Computed values

At the r²SCAN+rVV10 level, the (100) β-PbO surface shows a CBM depth below vacuum (semi-local functional) of 2.75 eV and a semilocal IP of 5.10 eV.